First-principles data

Within HSE06, a Fe-on-Si substitution (Fe_Si) in quartz (SiO2) (P3_221) (charge -2, spin 2, about C2 symmetry, nucleus: O with 2 Si at 1.59 to 1.63 Å, 4.44 Å from the atom with the most spin, mean of 2 alike) is found to have an isotropic ¹⁷O hyperfine coupling a of -0.76 MHz, an axial ¹⁷O hyperfine coupling b (A∥ = a + 2b) of -0.15 MHz, a quadrupole coupling eQVzz/h of ¹⁷O of -5.21 MHz, a field-gradient asymmetry η of 0.24, a net spin on the atom (in its Voronoi cell) of 0.002 electrons and a net p spin on the atom (in its PAW sphere) of 0.001 electrons.